Simulation summary

[r2SCAN+rVV10] unsupported (100) nanosheet of 6 cation layers taken from the Pbcn polymorph of GeO2 (isostructural with α-PbO2), indexing cell 4.3 Å × 5.3 Å × 4.8 Å, HF uptake of 1 per 25 Å² per side (remark: not checked against measurements; sensitive to the arrangement of H; the k-mesh can miss a band edge): energy from the valence band maximum to the vacuum level (average of both surfaces) = 8.89 eV, electron affinity averaged over both surfaces = 5.94 eV, calculated bandgap energy (counting any surface states) = 2.95 eV
[HSE06 on r2SCAN geometries] amorphous Ga2O3, Ga atom (bonded to 5 O; to 4 O without the defect; 3.41 Å from the defect) at an O vacancy (charge +2; the missing O was bonded to 3 Ga; nearest metals Ga at 1.8 Å, Ga at 2.1 Å, Ga at 2.4 Å, Ga at 2.8 Å and Ga at 3.3 Å) (remark: such values missed their lab check; a learned potential made the glass; the structure isn't a minimum in HSE06; includes a lasting rearrangement of the glass): C_Q (e²qQ/h) of ⁷¹Ga = -18.9 MHz
[RPBE] a single Na adatom on Pd(111) (remark: the same calculation in r2SCAN+rVV10 missed its lab check on metal adatoms; the slab's magnetism may be an artefact): adatom adsorption energy, E_ads = E(slab+atom) − E(slab) − E(atom) = -2.254 eV
[G0W0@ωB97X-D3(BJ)//ωB97X-D3(BJ)] gaseous Co(NMe2), name: (dimethylamido)cobalt (remark: not checked against measurements; a ground state's spin is unsure; spin-contaminated): binding energy of occupied level 13 counted down from the HOMO, degenerate levels counted once = 12.6 eV, binding energy of occupied level 14 counted down from the HOMO, degenerate levels counted once = 13.3 eV, binding energy of occupied level 15 counted down from the HOMO, degenerate levels counted once = 14.5 eV, binding energy of occupied level 16 counted down from the HOMO, degenerate levels counted once = 14.9 eV, binding energy of occupied level 17 counted down from the HOMO, degenerate levels counted once = 15.1 eV, binding energy of occupied level 18 counted down from the HOMO, degenerate levels counted once = 15.4 eV
[r²SCAN] single interstitial Mo atom in a-Ga2O3, +3 charge state, Fermi level at the middle of the gap, averaged over supercells using the most stable site in each (remark: not checked against measurements; a learned potential made the glass; charge or spin leaves the guest in some cells): heat of solution relative to bulk Mo = -2.58 eV
[r²SCAN] amorphous indium gallium zinc oxide with an atomic ratio of In:Ga:Zn = 1:1:2, In atom (with a share of the trapped electrons; neighbours O at 2.14, 2.20, 2.31 and 2.34 Å; nearest metal Zn at 2.75 Å; 1.69 Å from the defect) at an O vacancy with one H 4.3 Å away (charge -1; as H on metal; the missing O was bonded to 2 In and 2 Zn; the metals nearest to the vacant site are In at 1.7 Å, Zn at 1.9 Å, Zn at 2.0 Å, Zn at 2.6 Å and Zn at 3.3 Å) (remark: such values missed their lab check, which had only other elements; a learned potential made the glass; it may ionize in a larger cell; metals trap two of the electrons, and in HSE06 such forms are almost never as stable as charge +1; includes a lasting rearrangement of the glass; the sign means little, as η is near 1): ¹¹⁵In quadrupolar coupling constant C_Q = 149 MHz, quadrupolar asymmetry parameter η_Q = 0.99
[r²SCAN] the (30-34)[1-210] symmetric tilt grain boundary in hcp Hf: distance from the center of the largest interstitial hole to the nearest nucleus = 2.24 Å
[LAK on r2SCAN geometries] amorphous In-Zn oxide (In:Zn = 1:1), O atom (bonded to 2 In and 2 Zn; 3.47 Å from the defect) at interstitial H (charge +1; as a hydroxyl; nearest metals Zn at 2.5 Å, Zn at 2.5 Å, Zn at 2.5 Å, In at 2.7 Å and In at 2.8 Å) (remark: such values missed their lab check; a learned potential made the glass; includes a lasting rearrangement of the glass): electric quadrupole coupling constant C_Q of the O-17 nucleus = 1.64 MHz
[r2SCAN+rVV10] monoclinic (P21/c) Hf0.5Zr0.5O2 with La on 3.12% of the cation sites and H on 1.56% of the anion sites, stress-free, one quasi-random Zr16Hf15LaO63H cell (remark: not checked against measurements): smallest of the three pseudocubic lattice parameters = 5.128 Å, intermediate pseudocubic lattice parameter = 5.220 Å, longest pseudocubic lattice parameter = 5.284 Å
[DD-r2SCAN] zircon (ZrSiO4), Al–P complex (Al(Si)–P(Si)), ground-state configuration in each charge state (remark: the supercell may bias an open shell's anisotropy; not checked against measurements): biaxial strain coefficient of the formation energy ((001) plane, tensile strain positive) in charge state +1, Fermi energy at the valence-band maximum = -58 meV/%, strain derivative of the defect formation energy for uniaxial stress along [100] (tensile strain positive), charge state +1, E_F at the VBM, minimum over defect orientations = -67 meV/%, max. dE_f/dε over orientations (uniaxial stress ∥ [100], tensile ε > 0, q = +1, E_F = E_VBM) = 12 meV/%
[PBEsol with a finer k-mesh on r2SCAN+rVV10 geometries] a shorted capacitor of polar (Pca21) Hf0.5Zr0.5O2 (001) between N-ended TiN(111) electrodes, 8 cation planes thick, ordered alloy, rock-salt TiN strained to fit the film, abrupt single-domain model, polarization counted from cubic fluorite, with 1 O added for each outermost cation at its top interface, polarized toward the top interface (remark: the same calculation in HSE06 missed its lab check; an electrode reconstructed): electron Schottky barrier height with polarization pointing away from the interface = 1.85 eV, Φ_n (P pointing toward the interface) = 2.00 eV, p-type Schottky barrier with polarisation pointing away from the interface = 2.19 eV, hole barrier height for polarization directed toward the interface = 2.04 eV
[G0W0@ωB97X-D3(BJ)//ωB97X-D3(BJ)] gaseous styrene (remark: not checked against measurements): binding energy of occupied level 15 counted down from the HOMO, degenerate levels counted once = 20.2 eV, binding energy of occupied level 16 counted down from the HOMO, degenerate levels counted once = 23.3 eV, binding energy of occupied level 17 counted down from the HOMO, degenerate levels counted once = 24.8 eV, binding energy of occupied level 18 counted down from the HOMO, degenerate levels counted once = 26.6 eV
[r2SCAN ΔSCF on r2SCAN+rVV10 geometries] hydroxylated wurtzite ZnO(0001) with a bridging OH density of 5.6 × 10¹⁴ cm⁻², surface Zn atom (bonded to 3 O, and to O of the adsorbate; 1.4 Å below the adsorbate-free surface's top heavy atom) beside the adsorbed product of the step OH* + MeOH → OMe* + H2O, surface coverage 0.92 nm⁻² (remark: the slab has an unscreened polarization field; the product may have lower forms): final-state contribution to the Zn 2p3/2 core-level shift relative to the substrate peak = 0.09 eV
[r²SCAN] TiSi2 (Cmcm), Cd migration by the interstitial mechanism, axes a < c < b (remark: not checked against measurements): diffusion barrier along [100] = 1.37 eV, in-plane migration barrier, (010) plane = 1.53 eV, upper bound on the migration barrier for three-dimensional diffusion = 1.84 eV, highest saddle-point energy along the Cd diffusion path relative to bulk Cd = 7.07 eV, energy of the true interstitial relative to the lowest-energy configuration, in which it occupies a host site = 1.03 eV, E_m for the direct interstitial mechanism, solute never residing on a host site = 1.68 eV
[r2SCAN + one-dimensional multiphonon theory with HSE06 coupling] 4H-SiC, P–vacancy complex (P(Si)–V(Si)), at the h site of Si and the k site of Si, spin moment 2 μB in charge state -1 and 1 μB in charge state -2 (remark: the carrier moves to other atoms on the way, and a lower barrier may exist; such values missed their lab check badly, and real capture can be far faster): σ_n (direct multiphonon, 300 K, q = -1) = 1.1e-20 cm²
[harmonic transition-state theory on rev-vdW-DF2] decomposition of adsorbed MoOCl4 to adsorbed MoCl4 and adsorbed O on silicon-terminated tetragonal MoSi2(112) with 16.9 extra silicon atoms preadsorbed per square nanometer, slab cell with a surface area of 1.24 nm² (remark: this method missed its lab check on clean surfaces' barriers; the surface itself rearranges; the layer rearranges into a lower form than its reference; the layer has a lower arrangement that the search missed; counts from the reactant's rearranged layer; only an estimate, as no saddle converged): decadic logarithm of the forward rate coefficient in s⁻¹ at 200 °C = 10.1, decadic logarithm of the forward rate coefficient in s⁻¹ at 300 °C = 10.6, decadic logarithm of the forward rate coefficient in s⁻¹ at 400 °C = 10.9, log10 of the reverse rate coefficient in s⁻¹ per surface site at 300 °C, for unit coverages of the reacting species = -1.9
[HSE06] diamond cubic Si (Fd-3m, #227), Pt–Se complex (Pt(Si)–Se(Si)), ground-state configuration in each charge state: relaxation volume in charge state +1 with the Fermi level at the valence band maximum = 2.4 Å3, relaxation volume in charge state +1 with the Fermi level at the conduction band minimum = -0.5 Å3, minimum dE_f/dε over defect orientations for biaxial tensile strain in the (001) plane, q = +1, E_F at the VBM = -68 meV/%, maximum dE_f/dε over defect orientations for biaxial tensile strain in the (001) plane, q = +1, E_F at the VBM = 6 meV/%, strain derivative of the defect formation energy for uniaxial stress along [110] (tensile strain positive), charge state +1, E_F at the VBM, minimum over defect orientations = -57 meV/%, max. dE_f/dε over orientations (uniaxial stress ∥ [110], tensile ε > 0, q = +1, E_F = E_VBM) = 63 meV/%
[r2SCAN+rVV10] vacancy-compensated, anion-doped Pca2₁ Hf0.5Zr0.5O2 with N on 3.12% of anion sites and 1.56% of O sites empty, (111) layer strained biaxially by +2%, random alloy modelled by a single Hf16Zr16O61N2 SQS, no domain walls, long axis as 1 and polarization direction as 3, fluorite taken as the nonpolar reference (remark: not checked against measurements): stiffness matrix element C11 = 317 GPa, stiffness matrix element C22 = 377 GPa, stiffness matrix element C33 = 384 GPa, stiffness matrix element C23 = 118 GPa, stiffness matrix element C13 = 86 GPa, stiffness matrix element C12 = 112 GPa
[ωB97M-V//ωB97X-D3(BJ)] the gas-phase dissociative electron attachment e⁻ + SbH(NEtMe)2 → SbH(NEtMe) + NEtMe⁻ (remark: not checked against measurements): thermodynamic threshold (T = 0 K) = 1.56 eV
[HSE06] Si2N2O (Cmc21), C on N's site next to C on N's site, charge -1, spin 1/2, about C1 symmetry, nucleus: C with 3 Si at 1.78 to 1.80 Å, part of the defect and with the most spin: A_iso(¹³C) = 45.0 MHz, anisotropic ¹³C HFC A_aniso (A∥ = A_iso + 2A_aniso) = 56.7 MHz, integrated spin magnetization in the atom's Voronoi volume = 0.652 electrons, l = 0 projected spin population in the atom's PAW sphere = 0.017 electrons, site-projected net spin of p character (PAW sphere) = 0.316 electrons
[ωB97M-V//ωB97X-D3(BJ)] gaseous IrCp(CO)(NCMe), name: (acetonitrile)(carbonyl)(cyclopentadienyl)iridium: energy change on relaxation and rearrangement of the cation after vertical ionization = -1.37 eV
[PBEsol on r2SCAN geometries] TaSi2 (P6222, #180), In replacing Ta, element-rich limits at μ_i = μ_i(pure element) or where a vacancy formation energy reaches zero, other compounds neglected (remark: not checked against measurements): dissolution energy of In from bulk In (Ta-rich) = 4.77 eV, dissolution energy of In from bulk In (Si-rich) = 3.02 eV
[PBEsol with a finer k-mesh on r2SCAN+rVV10 geometries] short-circuited NiAl(110)/wurtzite ZnO(0001)/NiAl(110) capacitor, single-domain film of 8 cation layers, abrupt interfaces, CsCl-type NiAl coherently strained to the film (remark: the same calculation in HSE06 missed its lab check; carriers spilled into the film in r2SCAN+rVV10, so barriers and fields reflect a pinned band edge, not the interface): electron Schottky barrier height with polarization pointing away from the interface = -0.98 eV, Φ_n (P pointing toward the interface) = -0.10 eV, p-type Schottky barrier with polarisation pointing away from the interface = 1.69 eV, hole barrier height for polarization directed toward the interface = 0.81 eV
[r2SCAN on r2SCAN+rVV10 geometries] aminated (001) surface of monoclinic HfO2 with 3.8 bridging NH2 and 3.8 bridging OH groups per nm², C atom (in C7H5CoO2; bonded to H, 2 C and Co; one of 5 alike) of reacted CoCp(CO)2 (turned into C7H7CoNO2 (with NH2 from the slab, on Hf)), surface coverage 0.95 nm⁻² (remark: the surface is metastable, as it has a lower form; other products may be lower; less sure, as electrons probably drifted into a level that the hole pulls down): C Bader charge (core-hole state, incl. hole charge) = -1.23 e, adsorbate Bader electron gain in the core-hole state (overstates charge transfer) = 0.15